{"compound": "interstitial O atom in the vicinity of the a-SiO₂/a-InGaZnO₄ interface", "system": "5.1 Å into amorphous InGaZnO₄ from interface 1, bonded to 1 O at charge +2 and to 1 Ga + 1 In + 1 Zn at charge 0", "method": "r2SCAN", "remark": "one site in one model; shallow levels aren't counted; includes a wider rearrangement of the stack; the defect moves or rebonds away from this site; its depth differs with its charge", "lowest-formation-energy charge state with the Fermi level at the valence band edge of amorphous InGaZnO₄ [e]": 2, "stable charge state at the CBM of amorphous InGaZnO₄ [e]": 0.00}